Crystal & Symmetry & Theory & ΔE vs. fluorite phase [meV per atom] \\
\hline
CaF₂ & Pnnm, #58 & PET-OMAD-S (machine-learned potential) & 62.12 \\
BaF₂ & P6₃/mmc, #194 & r2SCAN meta-GGA & 95.56 \\